First-principles data

Compound	Space group	System	Method	ΔE_sub [eV]
Sn₃Ge₄Si₅	Pm	substitutional B impurity at the Si site (BSi) (site 3 of 5), sublattice concentration 1/10	PBEsol	1.0